DFT results

| Crystal | System | Functional | Remark | IR intensity per cell with the field normal to the surface [km/mol] |
|---|---|---|---|---|
| α-cristobalite SiO2(101) slab bearing 4.9 single silanols (≡Si-OH) per square nanometer of surface | band of the rock of CH3 bonded to C (mixed with the C-C stretch of CH3 bonded to C; rock of CH2 bonded to C and N; the 2nd highest in wavenumber of 7 such; 6 modes per cell) at the reacting site after the step O-H* + Hf(NEt2)4 → O-Hf(NEt2)3* + HNEt2, in-plane cell area of 1.6 nm² | rev-vdW-DF2 | not checked against measurements; the product may have lower forms | 30 |